Computed values

Compound, Symmetry, Case, Theory, Remark, Result, lab value
Ga6AlInP8, "Pm, No. 6", "+1.6% uniaxial deformation along [010], cell otherwise fixed", PBE+D3(BJ), -, theoretical minimum vertical band gap 1.193 eV, -
AgCrO2, "C2/m, No. 12", -, PBEsol, doubtful, electron effective mass 0.82 m0, -
In2AlSbAs2, "Imm2, No. 44", -, PET-MAD-S 1.6 (machine-learned potential), without LO-TO splitting, highest Γ-point phonon frequency 330 cm⁻¹, -
Ni, Fm-3m, -, PBEsol, -, ρ_calc 9.383 g/cc; mean nearest-neighbour (NN) spacing 2.449 angstrom; lattice parameter a 3.463 angstrom; mean bond length between the Ni site and its 12 nearest neighbours 2.449 angstrom, "density = 8.9 g/cm³ (fcc, 298 K), a = 3.52 Å (fcc, 298 K)"